Relaxed structures from a DFT study of Sb on B's site at the coherent twin boundary on (111) in BAs (F-43m); a rotation twin

They can include metastable forms, forms that only their symmetry keeps from distorting, and reference structures, such as a clean host or a free molecule. Many lattices were held, and may come from another functional. Learned potentials proposed many of the starting structures, and made any amorphous part.

A periodic cell with the fault and a point defect at one site (144 As, 143 B and 1 Sb atoms), relaxed in r2SCAN:
288
Lattice="10.1538 -5.8623 0 0 11.7246 0 0 0 33.2042" pbc="T T T"
As 8.449 -2.936 2.064
As 3.376 -0.002 2.06
As 6.765 -0.006 2.064
As 10.148 -0.01 2.059
As 1.685 2.926 2.06
As 5.074 2.93 2.059
As 8.448 2.915 2.07
As 3.376 5.863 2.064
As 6.748 5.86 2.07
As 1.681 8.786 2.064
As 5.065 8.794 2.059
As 10.113 5.839 2.455
B 10.141 -3.872 2.826
B 5.067 -0.98 2.758
B 8.454 -0.981 2.759
B 6.757 1.944 2.761
B 10.144 1.944 2.758
B 3.379 1.952 2.752
B 8.39 4.845 2.833
B 1.684 4.879 2.758
B 5.062 4.881 2.761
B 3.376 7.813 2.759
B 6.755 7.815 2.758
B 1.716 10.719 2.826
As 5.07 -0.984 4.834
As 8.454 -0.981 4.836
As 3.377 1.949 4.828
As 6.756 1.946 4.838
As 10.144 1.946 4.833
As 1.683 4.883 4.834
As 5.063 4.878 4.838
As 3.378 7.811 4.836
As 6.757 7.812 4.833
As 10.143 -3.884 4.881
As 8.415 4.858 4.889
As 1.708 10.726 4.881
B 6.762 -1.959 5.523
B 1.689 0.975 5.532
B 5.066 0.969 5.523
B 8.451 0.972 5.524
B 3.373 3.902 5.523
B 10.142 3.895 5.536
B 1.685 6.835 5.523
B 5.068 6.832 5.524
B 8.444 6.836 5.536
B 10.145 -1.937 5.551
B 6.733 3.887 5.56
B 3.395 9.754 5.551
As 6.763 -1.96 7.595
As 10.146 -1.948 7.61
As 1.687 0.973 7.601
As 5.068 0.97 7.595
As 8.453 0.972 7.596
As 3.375 3.902 7.595
As 6.748 3.895 7.615
As 10.145 3.898 7.603
As 1.685 6.835 7.595
As 5.069 6.833 7.596
As 8.449 6.835 7.603
As 3.387 9.759 7.61
B 8.454 -2.933 8.29
B 3.38 -0.007 8.29
B 6.762 -0.005 8.285
B 10.147 0.002 8.294
B 1.685 2.929 8.29
B 5.061 2.921 8.298
B 8.45 2.924 8.292
B 3.377 5.857 8.285
B 6.758 5.854 8.292
B 10.146 5.857 8.286
B 1.688 8.787 8.29
B 5.076 8.785 8.294
As 8.457 -2.935 10.38
As 3.381 -0.005 10.38
As 6.765 -0.004 10.378
As 10.149 -0.001 10.382
As 1.688 2.928 10.38
As 5.068 2.924 10.384
As 8.456 2.925 10.381
As 3.38 5.858 10.378
As 6.763 5.857 10.381
As 10.149 5.858 10.378
As 1.688 8.788 10.38
As 5.076 8.787 10.382
B 6.766 -1.958 11.074
B 10.15 -1.957 11.072
B 1.688 0.973 11.072
B 5.073 0.971 11.075
B 8.456 0.973 11.074
B 3.379 3.905 11.075
B 6.763 3.903 11.073
B 10.149 3.904 11.072
B 1.689 6.835 11.074
B 5.072 6.834 11.074
B 8.457 6.835 11.072
B 3.381 9.765 11.072
As 6.768 -1.956 13.139
As 10.153 -1.956 13.138
As 1.691 0.974 13.138
As 5.076 0.973 13.139
As 8.46 0.974 13.139
As 3.383 3.906 13.139
As 6.767 3.905 13.138
As 10.153 3.906 13.138
As 1.692 6.837 13.139
As 5.075 6.836 13.139
As 8.46 6.837 13.138
As 3.384 9.768 13.138
B 5.076 -0.98 13.826
B 8.461 -0.98 13.826
B -0.001 1.952 13.825
B 3.384 1.952 13.826
B 6.768 1.952 13.826
B 1.691 4.883 13.826
B 5.076 4.883 13.826
B 8.46 4.883 13.825
B -0.001 7.814 13.825
B 3.384 7.814 13.826
B 6.768 7.814 13.825
B 1.691 10.745 13.825
As 6.77 -3.909 15.894
As 1.693 -0.978 15.894
As 5.078 -0.978 15.894
As 8.463 -0.978 15.894
As 0.001 1.953 15.894
As 3.386 1.953 15.894
As 6.77 1.953 15.894
As 1.693 4.884 15.894
As 5.078 4.884 15.894
As 8.462 4.884 15.894
As 0.001 7.815 15.894
As 3.386 7.816 15.895
B 5.078 -2.932 16.582
B 8.463 -2.932 16.582
B 0.001 -0.001 16.582
B 3.386 -0.001 16.582
B 6.771 -0.001 16.582
B 1.694 2.93 16.582
B 5.078 2.931 16.582
B 8.463 2.93 16.582
B 0.001 5.861 16.582
B 3.386 5.862 16.582
B 6.77 5.862 16.582
B 1.693 8.793 16.582
As 5.08 -2.929 18.65
As 8.465 -2.93 18.651
As 0.003 0.001 18.651
As 3.388 0.001 18.651
As 6.773 0.001 18.651
As 1.696 2.932 18.651
As 5.08 2.932 18.651
As 8.465 2.932 18.65
As 0.003 5.863 18.65
As 3.388 5.864 18.651
As 6.772 5.864 18.65
As 1.695 8.795 18.651
B 8.465 -4.884 19.339
B 3.388 -1.952 19.339
B 6.773 -1.953 19.338
B 1.696 0.978 19.339
B 5.081 0.979 19.338
B 8.466 0.978 19.337
B 0.004 3.909 19.339
B 3.388 3.91 19.338
B 6.773 3.91 19.338
B 1.696 6.841 19.338
B 5.08 6.842 19.337
B 0.003 9.772 19.339
As 8.467 -4.882 21.407
As 3.39 -1.95 21.408
As 6.774 -1.95 21.406
As 1.698 0.981 21.408
As 5.083 0.981 21.406
As 8.468 0.98 21.405
As 0.006 3.911 21.408
As 3.391 3.912 21.406
As 6.775 3.912 21.407
As 1.698 6.843 21.406
As 5.082 6.844 21.405
As 0.006 9.774 21.407
B 6.774 -3.904 22.095
B 1.697 -0.973 22.096
B 5.083 -0.972 22.094
B 8.467 -0.974 22.094
B 0.005 1.957 22.096
B 3.391 1.958 22.095
B 6.778 1.957 22.092
B 1.699 4.889 22.094
B 5.083 4.892 22.092
B 8.468 4.889 22.095
B 0.006 7.819 22.095
B 3.389 7.82 22.094
As 6.776 -3.901 24.163
As 1.699 -0.972 24.164
As 5.084 -0.97 24.161
As 8.468 -0.972 24.161
As 0.007 1.959 24.164
As 3.395 1.961 24.162
As 6.781 1.959 24.157
As 1.701 4.89 24.161
As 5.086 4.895 24.157
As 8.47 4.892 24.163
As 0.008 7.82 24.163
As 3.391 7.821 24.161
B 5.08 -2.923 24.848
B 5.095 2.943 24.838
B 0.007 5.863 24.848
B 8.468 -2.925 24.852
B 0.008 0.006 24.858
B 3.393 0.004 24.851
B 6.777 0.006 24.854
B 1.699 2.938 24.851
B 8.471 2.937 24.851
B 3.393 5.868 24.854
B 6.778 5.869 24.851
B 1.7 8.798 24.852
As 5.076 -2.918 26.935
As 8.468 -2.922 26.943
As 3.398 0.012 26.94
As 6.779 0.008 26.947
As 1.707 2.94 26.94
As 5.106 2.95 26.919
As 8.474 2.936 26.942
As 0.009 5.858 26.935
As 3.394 5.869 26.947
As 6.778 5.874 26.942
As 1.702 8.798 26.943
As 0.01 0.008 26.951
B 6.764 -3.891 27.619
B 1.704 -0.972 27.641
B 5.084 -0.968 27.641
B 8.47 -0.972 27.643
B 0.008 1.964 27.641
B 3.425 1.98 27.591
B 6.785 1.964 27.637
B 1.702 4.89 27.641
B 5.091 4.897 27.637
B 8.47 4.892 27.643
B 0.011 7.806 27.619
B 3.392 7.824 27.643
As 3.436 1.986 29.642
As 6.749 -3.884 29.677
As 1.7 -0.972 29.712
As 5.085 -0.966 29.711
As 8.467 -0.976 29.715
As 0.006 1.961 29.712
As 6.786 1.958 29.709
As 1.704 4.889 29.712
As 5.087 4.901 29.709
As 8.462 4.887 29.715
As 0.009 7.79 29.677
As 3.386 7.824 29.715
B 1.745 1.01 30.302
B 8.428 -4.861 30.351
B 3.392 -1.946 30.41
B 6.771 -1.943 30.407
B 5.101 0.986 30.399
B 8.471 0.974 30.407
B 0.009 3.914 30.409
B 3.402 3.927 30.399
B 6.771 3.911 30.409
B 1.701 6.838 30.407
B 5.077 6.852 30.407
B 0.003 9.733 30.352
As 2.315 1.338 32.224
As 10.135 3.588 32.383
As 8.173 6.986 32.383
As 3.381 -1.949 32.489
As 6.744 -1.917 32.489
As 8.464 0.934 32.492
As 5.156 0.987 32.488
As 0.001 3.905 32.489
As 6.769 3.91 32.488
As 3.432 3.975 32.488
As 1.71 6.802 32.489
As 5.04 6.865 32.492
B 5.072 -2.917 33.186
B 8.422 -2.875 33.184
B 3.496 -0.006 33.19
B 6.8 -0.003 33.193
Sb 0.186 0.109 33.153
B 5.09 2.94 33.188
B 8.418 2.869 33.192
B 1.742 3.033 33.19
B 0.009 5.854 33.186
B 3.396 5.893 33.193
B 6.692 5.858 33.192
B 1.72 8.734 33.184

A periodic cell with the fault and a point defect at one site (144 As, 143 B and 1 Sb atoms), relaxed in r2SCAN:
288
Lattice="10.1538 -5.8623 0 0 11.7246 0 0 0 33.2042" pbc="T T T"
As 5.082 -2.933 2.058
As 8.471 -2.937 2.061
As 3.408 -0.003 2.069
As 6.78 -0.001 2.063
As 1.707 2.926 2.064
As 5.091 2.93 2.059
As 8.475 2.922 2.063
As 0.008 5.851 2.059
As 3.391 5.854 2.063
As 6.78 5.859 2.06
As 1.708 8.775 2.07
As 0.042 -0.023 2.444
B 6.777 -3.911 2.752
B 1.764 -1.017 2.829
B 5.094 -0.983 2.761
B 8.472 -0.984 2.758
B 6.78 1.95 2.759
B 0.015 1.988 2.823
B 3.401 1.951 2.757
B 1.702 4.879 2.759
B 5.089 4.881 2.758
B 8.44 4.856 2.823
B 0.012 7.805 2.757
B 3.399 7.805 2.761
As 6.779 -3.913 4.828
As 5.093 -0.985 4.837
As 8.472 -0.98 4.834
As 3.398 1.95 4.832
As 6.778 1.949 4.835
As 1.702 4.882 4.835
As 5.085 4.878 4.834
As 0.011 7.808 4.832
As 3.4 7.807 4.837
As 1.739 -1.004 4.886
As 0.012 1.978 4.88
As 8.448 4.864 4.88
B 8.467 -4.888 5.532
B 6.784 -1.96 5.523
B 1.711 0.973 5.535
B 5.088 0.97 5.523
B 8.471 0.973 5.523
B 3.394 3.903 5.523
B 1.705 6.834 5.523
B 5.09 6.831 5.523
B 0.014 9.757 5.534
B 3.422 -1.975 5.558
B 0.01 3.925 5.55
B 6.761 3.892 5.55
As 8.468 -4.889 7.6
As 3.408 -1.967 7.614
As 6.781 -1.96 7.595
As 1.706 0.972 7.602
As 5.086 0.971 7.595
As 8.471 0.973 7.594
As 0.01 3.914 7.609
As 3.393 3.903 7.594
As 6.77 3.898 7.609
As 1.702 6.834 7.595
As 5.088 6.833 7.595
As 0.012 9.761 7.602
B 5.095 -2.941 8.297
B 8.472 -2.933 8.289
B 0.01 -0.006 8.285
B 3.398 -0.008 8.291
B 6.779 -0.005 8.285
B 1.702 2.929 8.289
B 5.081 2.923 8.294
B 8.469 2.925 8.289
B 0.01 5.864 8.293
B 3.395 5.857 8.285
B 6.777 5.856 8.289
B 1.706 8.786 8.291
As 5.089 -2.938 10.384
As 8.469 -2.934 10.379
As 0.008 -0.004 10.377
As 3.394 -0.005 10.38
As 6.777 -0.004 10.377
As 1.7 2.928 10.379
As 5.082 2.925 10.382
As 8.468 2.926 10.379
As 0.008 5.862 10.381
As 3.393 5.858 10.377
As 6.776 5.858 10.38
As 1.701 8.788 10.38
B 8.469 -4.889 11.071
B 3.394 -1.959 11.073
B 6.778 -1.957 11.074
B 1.7 0.973 11.071
B 5.085 0.972 11.074
B 8.468 0.973 11.073
B 0.007 3.906 11.072
B 3.391 3.905 11.074
B 6.775 3.904 11.072
B 1.701 6.836 11.074
B 5.084 6.834 11.075
B 0.007 9.767 11.071
As 8.467 -4.888 13.137
As 3.391 -1.957 13.138
As 6.776 -1.956 13.139
As 1.698 0.974 13.137
As 5.083 0.974 13.139
As 8.467 0.975 13.138
As 0.006 3.906 13.138
As 3.39 3.906 13.138
As 6.774 3.906 13.138
As 1.699 6.837 13.138
As 5.082 6.836 13.139
As 0.006 9.768 13.137
B 6.775 -3.911 13.825
B 1.698 -0.98 13.825
B 5.082 -0.98 13.826
B 8.467 -0.979 13.826
B 0.005 1.952 13.825
B 3.39 1.952 13.825
B 6.774 1.952 13.826
B 1.697 4.883 13.826
B 5.082 4.882 13.826
B 8.467 4.883 13.825
B 0.005 7.814 13.825
B 3.39 7.814 13.826
As 6.773 -3.91 15.894
As 1.696 -0.979 15.893
As 5.081 -0.979 15.894
As 8.466 -0.979 15.894
As 0.004 1.952 15.894
As 3.388 1.952 15.894
As 6.773 1.953 15.894
As 1.696 4.883 15.894
As 5.081 4.884 15.894
As 8.465 4.884 15.894
As 0.004 7.815 15.893
As 3.389 7.815 15.894
B 5.08 -2.933 16.582
B 8.465 -2.933 16.582
B 0.003 -0.002 16.582
B 3.388 -0.002 16.582
B 6.773 -0.001 16.582
B 1.696 2.929 16.582
B 5.08 2.93 16.582
B 8.465 2.93 16.582
B 0.003 5.861 16.582
B 3.388 5.861 16.582
B 6.773 5.861 16.582
B 1.696 8.792 16.582
As 5.079 -2.932 18.651
As 8.463 -2.932 18.651
As 0.002 0 18.651
As 3.386 0 18.65
As 6.771 0 18.651
As 1.694 2.93 18.651
As 5.079 2.931 18.65
As 8.464 2.931 18.651
As 0.002 5.861 18.65
As 3.386 5.862 18.65
As 6.771 5.862 18.651
As 1.694 8.793 18.65
B 8.463 -4.886 19.339
B 3.386 -1.954 19.338
B 6.771 -1.954 19.338
B 1.694 0.976 19.339
B 5.078 0.977 19.337
B 8.463 0.977 19.338
B 0.001 3.907 19.339
B 3.386 3.908 19.338
B 6.771 3.908 19.339
B 1.693 6.839 19.337
B 5.078 6.839 19.339
B 0.001 9.77 19.339
As 8.461 -4.885 21.408
As 3.384 -1.953 21.407
As 6.769 -1.953 21.406
As 1.692 0.978 21.408
As 5.077 0.979 21.405
As 8.462 0.978 21.406
As 0 3.908 21.408
As 3.385 3.909 21.406
As 6.77 3.909 21.408
As 1.691 6.839 21.405
As 5.076 6.841 21.407
As 0 9.771 21.408
B 6.768 -3.907 22.095
B 1.691 -0.976 22.096
B 5.076 -0.973 22.092
B 8.46 -0.976 22.094
B 0 1.954 22.096
B 3.384 1.956 22.095
B 6.769 1.955 22.094
B 1.693 4.886 22.094
B 5.076 4.887 22.094
B 8.462 4.886 22.097
B -0.001 7.817 22.095
B 3.381 7.816 22.092
As 6.765 -3.905 24.163
As 10.153 -3.907 24.164
As 1.69 -0.975 24.164
As 5.074 -0.971 24.157
As 8.459 -0.976 24.161
As 3.384 1.958 24.163
As 6.769 1.955 24.161
As 10.152 1.954 24.163
As 1.692 4.886 24.161
As 5.075 4.888 24.161
As 8.46 4.887 24.165
As 3.378 7.818 24.157
B 5.064 -2.923 24.838
B 10.152 -0.003 24.848
B 5.079 2.935 24.848
B 10.152 -5.861 24.858
B 8.461 -2.928 24.851
B 3.381 0.004 24.851
B 6.767 0.002 24.854
B 1.691 2.934 24.853
B 8.459 2.932 24.853
B 3.382 5.865 24.854
B 6.767 5.863 24.851
B 1.688 8.796 24.852
As 5.054 -2.917 26.92
As 8.452 -2.927 26.941
As 3.381 0.007 26.942
As 6.765 0.002 26.948
As 10.15 -0.009 26.936
As 1.691 2.936 26.944
As 5.083 2.94 26.936
As 8.458 2.931 26.944
As 3.381 5.866 26.948
As 6.762 5.87 26.941
As 1.686 8.794 26.943
As 10.15 -5.859 26.952
B 6.734 -3.887 27.59
B 10.151 -3.903 27.643
B 1.69 -0.975 27.644
B 5.068 -0.97 27.637
B 8.458 -0.977 27.641
B 10.149 1.939 27.619
B 3.395 1.967 27.62
B 6.768 1.957 27.644
B 1.69 4.886 27.644
B 5.076 4.89 27.641
B 8.456 4.886 27.643
B 3.375 7.822 27.637
As 6.722 -3.881 29.642
As 10.153 -3.905 29.714
As 1.697 -0.979 29.716
As 5.072 -0.965 29.708
As 8.454 -0.977 29.712
As 10.15 1.922 29.678
As 3.41 1.974 29.679
As 6.772 1.958 29.716
As 1.691 4.882 29.716
As 5.074 4.893 29.713
As 8.459 4.886 29.714
As 3.372 7.816 29.709
B 8.413 -4.856 30.304
B 3.388 -1.955 30.41
B 10.15 -1.953 30.41
B 6.756 -1.939 30.399
B 1.731 0.998 30.353
B 5.081 0.986 30.407
B 8.457 0.971 30.407
B 3.388 3.916 30.407
B 6.767 3.912 30.41
B 1.688 6.832 30.407
B 5.058 6.844 30.399
B 0.003 9.727 30.352
As 7.835 -4.52 32.223
As 1.983 1.118 32.387
As 0.027 9.441 32.383
As 3.389 -1.955 32.489
As 6.725 -1.891 32.488
As 8.446 0.936 32.49
As 5.117 0.999 32.491
As 0.003 3.902 32.489
As 3.414 3.942 32.489
As 6.779 3.91 32.489
As 1.694 6.792 32.491
As 5.001 6.847 32.488
Sb 9.968 5.963 33.142
B 5.068 -2.925 33.188
B 8.417 -2.833 33.191
B 3.466 -0.007 33.193
B 6.758 0.027 33.192
B 10.15 -0.012 33.186
B 5.086 2.942 33.185
B 8.439 2.867 33.185
B 1.736 2.985 33.185
B 3.357 5.857 33.193
B 6.662 5.854 33.19
B 1.742 8.725 33.192
